Computed values

substitutionally doped 2H-WSe2 (P63/mmc, F on Se, site fraction 6.25%, N_F = 2.0×10²¹ cm⁻³), layered bulk, q = 0 dopants in a periodic supercell, cell fixed at the host r2SCAN+rVV10 lattice, dopant site m, spin-orbit coupling not included | TASK on r2SCAN+rVV10 geometries (remark: not checked against measurements; another form is close in energy, and other methods may prefer it) | share of the conduction band edge on F: 1.5 % | spin splitting of the conduction band edge (minority minus majority): -0.046 eV